First-principles data

At the MACE-MPA-0 (machine-learned potential) level, Br2HTl (I4/mcm, no. 140) shows a cell volume per atom of 30.5 Å³/atom.
At the r2SCAN+SOC level, the Mg-Au-Ga compound Mg4Au3Ga (P4/mmm, no. 123) shows a density of states within about 0.2 eV of the Fermi energy of 0.275 states/eV per atom.